Computed values

compound, symmetry, case, method, volume [Å³/atom]
TiRuNi2Si8, Cmmm, at 4 GPa, DFT-PBEsol, 13.7
Fe2IrPtNi4, Pmm2, -, DFT-PBEsol, 11.8